r2SCAN gives HfTi2C2 (hafnium titanium carbide) (R-3m) a net spin moment of 0.00 μB per atom. r2SCAN predicts that La4HfN5 (lanthanum hafnium nitride) (C2/m) has a net spin moment of 0.00 μB per atom. r2SCAN gives Y3Pt (Pnma) a net spin moment of 0.14 μB per atom. r2SCAN gives CeRuC2 (cerium ruthenium carbide) (Cmcm) a net spin moment of 0.00 μB per atom. r2SCAN predicts that Zr3N (zirconium nitride) (P6322) has a net spin moment of 0.00 μB per atom. r2SCANh predicts that silver nitrate (R3m) has a net spin moment of 0.00 μB per atom. r2SCAN gives MgFeAl5 intermetallic (P4/mmm) a net spin moment of 0.00 μB per atom. r2SCAN+rVV10 predicts that double perovskite MoCaSr2O6 has a net spin moment of 0.00 μB per atom.